Calculated properties

Compound  Space group  Case  Method  Energy relative to the P-1 order with 36% unlike pairs [meV/atom]
P2 Ru2 S1 Se1  P-1  P-1 order with 64% unlike pairs  DFT-PBEsol  2.724